Q: What does r2SCAN give for sodium silver indium sulfide (NaAgIn2S4) [#82]?
A: The electron effective mass is 0.21 m_0.